Crystal  Symmetry  Theory  Hole effective mass in the ab plane [m_e]  Hole effective mass along c [m_e]
glaserite-type K<sub>3</sub>Na(SeO<sub>4</sub>)<sub>2</sub>  P-3m1, #164  r²SCAN  7.1  9.2